crystal	space group	system	functional	distance from the Er atom to its nearest neighbour, S (charge +1) [Å]	displacement of the Er atom from the lattice site (charge +1) [Å]
zinc-blende cadmium(II) sulfide	F-43m, #216	Er_Cd	HSE	2.60	0.04